rev-vdW-DF2 predicts that PbGaLa (P63/mmc) (at the lattice parameters of LaCuPb) has a N(E) within ~0.2 eV of E_F of 0.311 states/eV per atom.
DFT (r2SCAN) gives Ge3C2Si (P63/mmc) an atomic volume of 13 Å³ per atom.